When beta-K2SO4-type Cs2ZnCl4(001) (top layer Cs, then 2 Cl, from the bulk band edges) is calculated with HSE06, the E_vac − E_VBM is 7.1 eV.

When the (102) surface of AgCuPO4 (Pbca) (ending in AgO over half a plane of O, half a plane of O, P, Cu, PO and 2 O, from the bulk band edges) is calculated with r²SCAN, the E_vac − E_VBM is 7.0 eV.

When BiTiTaO6(0001) (P-31c, No. 163) (top layer a half-occupied layer of Bi, then 3 O, from the bulk band edges) is calculated with r²SCAN, the E_vac − E_VBM is 4.9 eV.

We ran HSE06 on TiSn2O6(100) (P4_2/mnm, No. 136) (top layer 3 O, then TiSn2, from the bulk band edges) and found that its E_vac − E_VBM is 8.9 eV.

When RbSbBrF3(001) (P-1, No. 2) (top layer F, then Rb, from the bulk band edges) is calculated with r²SCAN, the E_vac − E_VBM is 6.2 eV.

When Sr3SbP(010) (Pnma, No. 62) (top layer a half-occupied layer of SrSb, then Sr, from the bulk band edges) is calculated with HSE06, the E_vac − E_VBM is 3.9 eV.

When the (010) facet of pavonite (AgBi3S5) (top layer AgBi3S5, then AgBi3S5, from the bulk band edges) is calculated with HSE06, the E_vac − E_VBM is 5.2 eV.

When Ag2BeGeS4(001) (I-4, No. 82) (top layer a half-occupied layer of AgBe, then 2 S, from the bulk band edges) is calculated with HSE06, the E_vac − E_VBM is 6.9 eV.

We ran HSE06 on BaLaCuS3(001) (Pnma, No. 62) (top layer Ba, then S, from the bulk band edges) and found that its E_vac − E_VBM is 3.3 eV.

We ran HSE06 on BaCaV2O7(001) (Pnma, No. 62) (top layer O, then O and O, from the bulk band edges) and found that its E_vac − E_VBM is 8.5 eV.

We ran r2SCAN+rVV10 on the (110) surface of AgVP2S6 (P2/c) (ending in half a plane of S over S, Ag, P, half a plane of S and S, from the bulk band edges) and found that its E_vac − E_VBM is 6.0 eV.

When Sb2Te3(01-13) (P-3m1, No. 164) (top layer Te, then Sb, from the bulk band edges) is calculated with HSE06, the E_vac − E_VBM is 4.7 eV.